[SevenNet-0 (machine-learned potential)] Ru2CoAl3 (100) surface (P4/nmm), slab thickness = 4.1 Å: E_surf = 2.15 J m⁻²
[r²SCAN] CuGe2As3 (Cc): unit cell dimension a = 6.845 Å, unit cell dimension b = 11.90 Å, cell parameter along the c axis = 6.856 Å
[r²SCAN] Hf2N2O (P21/m), As substituting for N (4-fold site), site fraction 1/16 (remark: doubtful: two programs disagree under PBEsol): energy of substitution = 3.25 eV
[optB88-vdW] LaIrAl2 (110) surface (Cmcm), slab thickness = 7.8 Å: mean density of states in a window of roughly ±0.2 eV centred on E_F = 0.746 states/eV per atom
[r²SCAN] half-Heusler HfRhAs (F-43m), (110) surface, 12.7 Å film: valence band maximum below the vacuum level = 3.89 eV
[DFT-LDA] CeAl2Ge2 (10-11) surface (P-3m1), slab thickness = 9.7 Å: work function Φ = 3.86 eV
[r²SCANh] β-cristobalite silica (I-42d), Be substituting for Si, site fraction 1/16: calculated max. energy gap near E_F = 5.130 eV, calculated E_LUMO − E_HOMO = 1.895 eV, total spin moment m_s of the cell = 2 Bohr magnetons, maximum site-projected spin moment = 0.406 Bohr magnetons; vs measured: undoped SiO2 (quartz, P3121): band gap = 9.0 eV (approximate)
[HSE] Ba2Au3 (11-20) surface (R-3m), slab thickness = 11.9 Å: calculated energy band gap = 0.00 eV
[r²SCAN] NbVW2Si2C6 (Cm): mean density of states in a window of roughly ±0.4 eV centred on E_F = 0.339 states/eV per atom
[HSEsol] GaGe2Sb (I-42d), neutral Ge vacancy defect, 32 atoms per supercell: mean density of states in a window of roughly ±0.4 eV centred on E_F = 0.034 states/eV per atom
[optB88-vdW] Sr2CuP2O8 (001) surface (C2/m), slab thickness = 18.8 Å (remark: not the ground state; doubtful: it includes the strain energy of another functional's geometry): E_surf = 0.54 J m⁻²
[MACE-MPA-0 (machine-learned potential)] La12PdAuIn4 (P-62m): bulk modulus = 29 GPa
[GGA-PBEsol] Ta10Ge7 (P-31m) (remark: without LO-TO splitting): highest-frequency Γ mode without LO–TO splitting = 293 1/cm
[TM] NaZrS2 (11-20) surface (R-3m), slab thickness = 9.1 Å: work function Φ = 3.15 eV
[WC] alpha-lithium magnesium nitride (110) surface (F-43m), slab thickness = 3.5 Å: valence band maximum below the vacuum level = 3.10 eV
[GGA-PBEsol] MnRuCoSi (F-43m), (110) surface, 6.1 Å film: work function Φ = 4.75 eV
[DFT-LDA] Sr3CaZn2 (P4mm), (110) surface, 10.9 Å film (remark: doubtful: it includes the strain energy of another functional's geometry): E_surf = 0.56 J m⁻²
[HSE03] Si2GeSn (I212121), neutral Si-on-Sn antisite, 32 atoms per supercell: calculated max. energy gap near E_F = 0.684 eV, calculated E_LUMO − E_HOMO = 0.684 eV
[r²SCAN] Na4MgZnCl4Br4 (Immm): heat of formation = -1.83 eV per atom
[r²SCAN] Fe6SiGe2 (10-10) surface (P-62m), slab thickness = 5.6 Å: E_surf = 1.70 J m⁻²
[WC] BeCd2SeTe2 (010) surface (Imm2), slab thickness = 8.5 Å: valence band maximum below the vacuum level = 5.04 eV
[PET-OMAD-S (machine-learned potential)] Ag4SiGeSe2Te4 (Cm): cell volume per atom = 27.9 A^3/atom
[r²SCAN] TaPd2 (Immm), Sn substituting for Ta, 1 in 9: energy of substitution = 0.44 eV
[DFT-LDA] potassium hexafluoroarsenate (KAsF6) (C2/m), (001) surface, slab thickness = 16.8 Å: valence band maximum below the vacuum level = 9.83 eV